r2SCAN+SOC predicts that the (100) surface of Ag8Sb (space group I4/mmm) (17.4 Å film) has a density of states within about 0.2 eV of the Fermi level of 0.314 states/eV per atom.

BEEF-vdW gives the (100) surface of FePtNi2 (space group I4/mmm) (3.6 Å film) a density of states within about 0.2 eV of the Fermi level of 1.127 states/eV per atom, a spin polarisation near the Fermi level of -60.73 % and a largest spin moment on one atom of 3.089 μB.